formula; system; functional; remark; result
sinoite (N2OSi2); chromium on the silicon site, charge -1, spin 3/2, about C1 symmetry, nucleus: Cr with 1 O at 1.84 Å and 3 N at 1.91 to 1.92 Å, part of the defect and with the most spin; r²SCAN on HSE06 geometries; not checked against measurements; chromium-53 nuclear quadrupole coupling constant (NQCC) 32.9 MHz
the reaction AlH2* + CuCl* → AlH2Cl* + Cu* on Al/Cu-terminated η2-CuAl(001) (axes b < c < a); -; rev-vdW-DF2; "this method missed its lab check; the saddle is only one stage's, and another may be higher; DFT didn't follow the whole path"; activation barrier from reactants adsorbed at infinite separation 0.30 eV
bare C54-TiSi2(001); Ga atom (bonded to Si of the surface) of reacted GaCl3 (split into Ga (on Si) and 3 × Cl (on Ti)), coverage 0.64 per nm²; PBEsol ΔSCF on r²SCAN+rVV10 geometries; "its lab check passed, but had no case like this; the thin slab distorts; the surface is metastable, as it has a lower form; its calibration, in a metal, may not carry over; other products may be lower"; Ga 2p3/2 BE (vs. E_F, one-point calibration to experiment) 1117.15 eV
CF2 adsorbed on fluorinated bixbyite Y2O3(111), with 9.3 F per nm²; coverage 0.52 per nm², reacted: split into CF (on O and Y) and F (on Y), 1 C-F bond opened; ωB97M-V//r²SCAN+rVV10; "not checked against measurements; one of several forms of this termination; other products may be lower"; reactive adsorption energy from the gas (negative if exothermic) -2.28 eV
sapphire (Al2O3); oxygen–germanium defect pair (O_i–Ge_Al), charge 0, spin 1/2, about C1 symmetry, nucleus: Al with 6 O at 1.82 to 2.13 Å, 1.85 Å from the atom with the most spin; DD-PBE0 on HSE06 geometries; "this charge is never the stable one; the isotropic part lacks core polarization"; "isotropic hyperfine parameter a for ²⁷Al -14.7 MHz; ²⁷Al dipolar hyperfine coupling b (A_∥ = a_iso + 2b) 0.81 MHz"
amorphous La2Si2O7; one He atom, at one cell's bottleneck, in a ring of 3 La, 2 Si and 5 O atoms, centred 1.85 Å from the nearest atom of the undisturbed glass, closest contact He to O 2.20 Å; r²SCAN on r²SCAN+rVV10 geometries; "not checked against measurements; a learned potential made the glass"; "E_TS − E_gas for permeation (TS: highest point of the easiest path through the glass, gas: free-gas reference state) 0.63 eV; E_TS − E_min for diffusion (TS: highest point of the easiest path through the glass, min: lowest-energy site) 0.55 eV"
rutile SnO2, clean (110) surface; ordered monolayer of the phosphonic acid C11H25O3P (R-PO(OH)2 → RPO3H* + H*, R = undecyl, H* on a surface anion); optB88-vdW on rev-vdW-DF2 geometries; "not checked against measurements; sensitive to the slab's thickness; a small difference, which magnifies errors; at one density or more, a proton has passed between the heads, so the equation gives their average form; at one density or more, protons moved, so the layer isn't quite the equation's product"; energy change per molecule added on taking the packing density from 2.33 to 3.11 per nm² (negative if energy is released) -3.6 eV
amorphous Ga-Zn oxide (Ga:Zn = 5:1); "O atom (bonded to 2 Ga and 1 Zn; 2.78 Å from the defect) at an O vacancy with one H 2.2 Å away (charge -1; as H on metal; the missing O was bonded to 2 Ga and 1 Zn; the metals nearest to the vacant site are Ga at 1.4 Å, Ga at 1.6 Å, Zn at 2.4 Å, Ga at 2.7 Å and Zn at 3.1 Å)"; DFT-r2SCAN; "not checked against measurements; a learned potential made the glass; metals trap two of the electrons; without the cell's charged background, about 0.2 eV higher per unit of positive charge; with the core hole its sign may differ"; "initial-state O 1s core-level shift (CLS) from the mean O binding energy in the defect-free film 0.09 eV; initial-state contribution to the O 1s binding energy shift, referenced to the same atom with no defect present -0.17 eV"
β-Si3N4(10-10) with 4.5 NH2 and 4.5 NH per nm²; "etch step (*N)Si(OH)3 + H2O(g) → *NH + Si(OH)4(g) (H2O breaking the last Si-N back bond, with a neighbouring group of the surface as the proton's relay; once the site has reacted with 2 H2O; the site also has a dative bond to *NH2), 1.32 nm² cell"; r²SCAN+rVV10; -; "HOMO level of the slab before the etch step (E_vac = 0) -5.02 eV; slab conduction band minimum (CBM) including surface states, relative to vacuum, before reaction -0.95 eV"
substrate-free HfO2 film 6 cation layers thick, cut parallel to the (001) plane of the monoclinic P21/c crystal; 1 Ca_Hf and 1 V_O in a bare 2×1 cell of 53 Å², dopants in the first subsurface cation layer; r²SCAN on r²SCAN+rVV10 geometries; "not checked against measurements; includes a lasting rearrangement of the host; includes a move of the O vacancy to the surface"; "solution energy per calcium atom from rock-salt CaO, releasing monoclinic HfO2 0.862 eV per Ca; vacuum-level offset of the doped film minus that of the undoped film (dopant-side face relative to the opposite face) -0.24 eV"
diamond-cubic Ge; bismuth–arsenic defect pair (Bi_Ge–As_Ge), total spin moment of 1 μB in the +1 charge state and 0 μB in the 0 charge state; HISS; "one charge is never the lowest (negative U); it has rearranged away from the named sites; such values missed their lab check"; ΔE_rel at q = +1, initial geometry q = 0 0.64 eV
reaction HfCp(NH)Cl3* → HfCp(NH)Cl2* + Cl* on Hf/N-terminated HfN(100); -; rev-vdW-DF2; the saddle has no imaginary mode on a rigid slab; "d(Hf–Cl) at the transition state for the bond being cleaved 4.14 angstrom; net Bader charge of the adsorbate at the transition state -1.56 e; E_ZPE(TS) − E_ZPE(IS) -0.01 eV"